First-principles data

We ran DFT-PBEsol on WTiNa₂N₄ [I4̄, No. 82] and found that its bulk elastic modulus is 71 GPa.
We ran DFT-PBEsol on Mo₂V₅Ti [I4/mmm, No. 139] (remark: without LO-TO splitting) and found that its highest-frequency Γ mode without LO–TO splitting is 286 cm^-1.
We ran BEEF-vdW on CuCo₄Ta [F4̄3m, No. 216] (biaxial ε∥ = +1.5%, (001) plane) and found that its theoretical Eg is 0.0 eV.
When Pd₁₂Pt₃Fe [P4/mmm, No. 123] is calculated with MACE-MPA-0 (machine-learned potential) (remark: without LO-TO splitting), the highest-frequency Γ mode without LO–TO splitting is 209 cm^-1.